DFT results

When Te substituting for S in chalcopyrite CuGaS2 (space group I-42d) (1 in 16) is calculated with MACE-MPA-0+D3(BJ) (machine-learned potential), the substitution energy is 1.47 eV.